Simulation summary

- unsupported 6-cation-layer (001) slab cleaved from ferroelectric o-HfO2 (Pca21), polar axis c, 1×2 cell, with 2 × (OH⁻ added on the positive face and H⁺ added on the negative face), doped with 1 Ta for Hf and 1 N for O per 52 Å² cell, dopants in the middle layers: PBEsol on r²SCAN+rVV10 geometries (remark: not checked against measurements) solution energy (taking up monoclinic TaON and giving off monoclinic HfO2) 0.518 eV per Ta